Q: What does DFT (PBEsol) give for Rh2CoSi (I4/mmm)?
A: The orbital magnetic moment of the most magnetic element is 0.104 μ_B, the modulus of rigidity (Hill average) is 90.09 GPa, the Hill-averaged Young's modulus is 241.6 GPa, the elastic modulus C11 is 314.9 GPa, the elastic modulus C12 is 211.3 GPa and the elastic modulus C13 is 222.8 GPa.